{"compound": "Ca at the Σ9 (114)[1-10] symmetric tilt grain boundary in bcc Mo", "system": "substituting on the most open Mo site, one solute atom per 0.84 nm²", "method": "DFT (r2SCAN)", "remark": "this method missed its lab check", "segregation energy from a substitutional site in bulk Mo (negative if bound) [eV]": -2.55}